corundum (Al₂O₃), (F_O + Vac_Al) complex, charge 0, spin 1, about C1 symmetry, nucleus: Al with 6 O at 1.85 to 1.99 Å, 1.86 Å from the atom with the most spin / HSE / ²⁷Al C_Q: -2.11 MHz / asymmetry parameter η: 0.57 / ∫(ρ↑ − ρ↓) dV over the atom's Voronoi cell: -0.004 electrons / s-orbital spin population in the atom's PAW sphere: -0.002 electrons / p-projected spin magnetization within the atom's PAW sphere: -0.004 electrons